DFT results

We ran one-shot HSE06 on r2SCAN+rVV10 orbitals and geometries on an isolated slab with 6 metal-atom layers built from bulk ferroelectric Pca21 ZrO2 in the (100) orientation (top and bottom surfaces each with 2 adsorbed NH3 per 26 Å² cell, polar direction c) (remark: not checked against measurements; the bare film is only metastable) and found that its average adsorption energy E_ads per NH3 molecule, referenced to the clean slab (negative if favourable) is -0.650 eV.
We ran r2SCAN+rVV10 on an isolated slab with 5 metal-atom layers built from bulk ferroelectric Pca21 HfO2 in the (111) orientation (c as the polar axis, H⁺ adsorbed on the negative surface and O exchanged for N on the positive surface, 1 of each per cell of area 45 Å²) (remark: not checked against measurements) and found that its energy change relative to the clean slab per surface charge pair added, with NH3 uptake and H2O release (negative if favourable) is 0.399 eV.
We ran HSE06 on r2SCAN+rVV10 geometries on a free-standing (011) film of 6 cation layers cut from polar orthorhombic (Pca21) Hf0.5Zr0.5O2 (polar axis c, Hf and Zr in alternate planes, with 1 × (OH⁻ added on the positive face and H⁺ added on the negative face) per 37 Å² cell) (remark: not checked against measurements; the bare film is only metastable) and found that its ΔE per surface charge pair added by H2O uptake, vs. the bare slab (negative if favorable) is -2.944 eV.